DFT results

Task: estimate the GGA-PBE result for ordered Hf0.5Zr0.5GeO4 (space group I-4, No. 82) (remark: doubtful: it includes the strain energy of another functional's geometry).
Answer: HfGeO4–ZrGeO4 mixing energy (I41/a endmembers as reference) -0.104 meV/atom